## WVO4 in Pmn21, (010) surface, 9.4 Å film
hybrid DFT (HSE06) results
electron work function: 5.97 eV

## Nb2Te3 in C2/m, (100) surface plane, 12.4 Å film
DFT (PBEsol) results
electron work function: 4.57 eV